[GGA-PBEsol] Al3Zr2, (110)-cut slab, about 9 Å thick ({210} on the underlying cubic axes): work function = 3.71 eV